DFT results

When Co3H [P-3m1, no. 164] is calculated with r²SCAN, the maximum atomic magnetic moment μ_max is 2.01 μB, the magnetic polarization J is 0.00 T, the abs((N_↑ − N_↓)/(N_↑ + N_↓)) at EF is 0.0 % and the min(E_non-FM) − EFM is -28.6 meV per magnetic atom. We ran r2SCAN+rVV10 on YBr [P2_1/m, no. 11] and found that its maximum atomic magnetic moment μ_max is 0.13 μB, its magnetic polarization J is 0.06 T, its abs((N_↑ − N_↓)/(N_↑ + N_↓)) at EF is 52 % and its min(E_non-FM) − EFM is 15 meV per magnetic atom. When NaFeF4 [P2_1/c, no. 14] is calculated with r²SCAN, the maximum atomic magnetic moment μ_max is 3.94 μB, the magnetic polarization J is 0.00 T and the min(E_non-FM) − EFM is -89 meV per magnetic atom. When VNi6Rh [Cmmm, no. 65] is calculated with r²SCAN, the maximum atomic magnetic moment μ_max is 0.56 μB, the magnetic polarization J is 0.31 T and the abs((N_↑ − N_↓)/(N_↑ + N_↓)) at EF is 51 %. We ran r²SCAN on LiFeO2 [P4_12_12, no. 92] and found that its maximum atomic magnetic moment μ_max is 3.54 μB, its magnetic polarization J is 0.00 T and its min(E_non-FM) − EFM is -383 meV per magnetic atom. Measurements on LiFeO2 (tetragonal, I41/amd) find an ordered moment of 4.5 μB (for Fe, 77 K). We ran r2SCAN+rVV10 on MnFeSe2 [Pna2_1, no. 33] and found that its maximum atomic magnetic moment μ_max is 4.20 μB, its magnetic polarization J is 0.12 T and its min(E_non-FM) − EFM is -189 meV per magnetic atom. We ran r²SCAN on GdScB4 [P6/mmm, no. 191] and found that its maximum atomic magnetic moment μ_max is 7.10 μB, its magnetic polarization J is 1.28 T, its abs((N_↑ − N_↓)/(N_↑ + N_↓)) at EF is 14 % and its min(E_non-FM) − EFM is 1 meV per magnetic atom. When Mn(NH3)2Br2 [C2/m, no. 12] is calculated with r2SCAN+rVV10, the maximum atomic magnetic moment μ_max is 4.16 μB, the magnetic polarization J is 0.00 T and the min(E_non-FM) − EFM is -11 meV per magnetic atom. We ran r²SCAN on CuNi2O2(BO3) [P2/m, no. 10] and found that its maximum atomic magnetic moment μ_max is 1.66 μB, its magnetic polarization J is 0.26 T, its abs((N_↑ − N_↓)/(N_↑ + N_↓)) at EF is 61 % and its min(E_non-FM) − EFM is -18 meV per magnetic atom. We ran r²SCAN on YCoB4 [Cmmm, no. 65] and found that its maximum atomic magnetic moment μ_max is 0.72 μB and its abs((N_↑ − N_↓)/(N_↑ + N_↓)) at EF is 1 %. When Sc2Fe2Ir4B [P4/mmm, no. 123] is calculated with r²SCAN (remark: the magnetic order is undecided), the maximum atomic magnetic moment μ_max is 3.08 μB, the magnetic polarization J is 0.00 T, the abs((N_↑ − N_↓)/(N_↑ + N_↓)) at EF is 0.0 % and the min(E_non-FM) − EFM is -1 meV per magnetic atom. When TiBr3 [R-3c, no. 167] is calculated with r2SCAN+rVV10, the maximum atomic magnetic moment μ_max is 0.86 μB and the magnetic polarization J is 0.00 T. We ran r²SCAN on PbFeO(BO3) [Pnma] and found that its maximum atomic magnetic moment μ_max is 3.83 μB, its magnetic polarization J is 0.00 T and its min(E_non-FM) − EFM is -76 meV per magnetic atom. When AgTiF6 [P-1, no. 2] is calculated with r²SCAN, the maximum atomic magnetic moment μ_max is 0.61 μB, the magnetic polarization J is 0.00 T and the min(E_non-FM) − EFM is -5 meV per magnetic atom. We ran r²SCAN on Mn3FeGaS6 [C2] and found that its maximum atomic magnetic moment μ_max is 4.07 μB, its magnetic polarization J is 0.00 T and its min(E_non-FM) − EFM is -265 meV per magnetic atom. We ran r2SCAN+U on Fe2O3 [C2, no. 5] and found that its maximum atomic magnetic moment μ_max is 3.96 μB, its magnetic polarization J is 0.32 T and its min(E_non-FM) − EFM is -224 meV per magnetic atom. As measured, Fe2O3 (maghemite (γ)) has a saturation magnetisation of 0.528 T. As measured, Fe2O3 (α, corundum, R-3c) has an ordered moment of 5 μB (for Fe).